Calculated properties

DFT-PBEsol gives rhombohedral TaSiGe2 (R3m) a volume of 22.6 Å³ per atom.

LAK gives Hf2W2CN3 (P-6m2) a density of states within about 0.2 eV of the Fermi level of 0.430 states/eV per atom.

DFT-PBE gives cubic strontium oxide SrO (Fm-3m) (keeping the BaO lattice) a mean distance to the nearest neighbour of 2.807 Å and a mean distance from the Sr site to its 6 nearest neighbours of 2.807 Å.

DFT (r2SCAN) gives MnSO4 (F-43m) (at 1.5 GPa) a net magnetic moment of 0.83 μB per atom.